At the hybrid DFT (HSE06) level, Rb2SCl4IBr (space group I4mm) shows an atomic volume of 32 Å³ per atom. At the r2SCAN+D3(BJ) level, Y2H2TeSe3 (space group Pm, monoclinic) shows a maximum phonon frequency at Γ (simulation cell) of 2375 1/cm and an energy of mixing ΔE_mix (reference states: YHSe2 and YHTe2, both in space group P21/m) of 27.40 meV atom⁻¹.